DFT results

## monoclinic Cd2SbAs2Cl [C2/c], temperature: 300
PET-OMAD, anharmonic (SCPH), static frequency at 300 K, on a structure that the potential relaxed and DFT didn't results
static frequency of the lowest Γ-point optical phonon at 300 K from SCPH with a machine-learned potential: 27 cm^-1